Computed values

When Al2GaNP2 (space group Imm2) is calculated with PBEsol (remark: without LO-TO splitting), the maximum zone-center phonon frequency (no LO-TO splitting) is 525 cm^-1.
When O3SnSr (space group R-3c) is calculated with DD-RSH-CAM, the computed electronic band gap is 4.69 eV. In the lab, O3SnSr (Pnma) shows an optical gap of 3.88 eV (298 K, direct allowed, undoped sample, UV-visible absorption).
We ran SCAN on AlBN2 (space group R3m) (at 15 gigapascals) and found that its average volume per atom is 7.7 Å³ per atom.
We ran r2SCAN on TiMnTe4 (space group P-3m1) and found that its net magnetization is 0.52 μ_B/atom.
We ran PBEsol on defect chalcopyrite ZnGa2Te4 (space group I-4) and found that its average volume per atom is 29.6 Å³ per atom.
We ran LDA on FK2O2Rh (space group P-3m1) and found that its m_e* is 3.52 mₑ.
When AlO6Sr2W (space group Fm-3m) is calculated with SG4, the average volume per atom is 11.5 Å³ per atom.
We ran HSE06 on Cl2ILi (space group P6_3/mmc) and found that its computed electronic band gap is 1.93 eV.
We ran vdW-DF-cx on AlGaInN3 (space group Cm) (remark: doubtful: it includes the strain energy of another functional's geometry) and found that its enthalpy of formation is -0.83 eV/atom.
When As3Ga3InN (space group Pm) is calculated with LDA, the average volume per atom is 20.1 Å³ per atom.
When ordered Mg0.5Zn0.5Se (space group R3m) ((0001) plane strained biaxially by +1.5%) is calculated with PBEsol+D3, the computed direct band gap is 1.397 eV.
We ran MACE-MPA-0+D3(BJ) (machine-learned potential) on Al2BP3 (space group I-4m2) (+6.75% shear, axes [110] and [001]) and found that its strain energy per atom is 14.16 meV/atom and its shear stress σ_s is 3.955 GPa.
We ran HSE06 on ilmenite-type CaO3Sn (-3% strain along [11-20], no Poisson relaxation) (remark: without LO-TO splitting) and found that its maximum zone-center phonon frequency (no LO-TO splitting) is 657 cm^-1.
We ran r²SCAN+D4 on ordered Mg0.8Zn0.2Se (space group R3m) and found that its computed direct band gap is 2.582 eV.
We ran LDA on GaMn2Ti (space group Fm-3m) ((001) plane strained biaxially by -2.4%) (remark: doubtful) and found that its electronic DOS in a window of about ±0.2 eV centered on the Fermi energy is 0.708 states/eV per atom, its mean magnitude of the group velocity on the Fermi surface is 1.712 10⁵ m/s, its near-E_F spin polarization is -72.24 % and its largest on-site spin moment is 1.776 μB.
We ran r2SCAN on CuMgZn2 (space group Cmmm) and found that its enthalpy of formation is -0.04 eV/atom.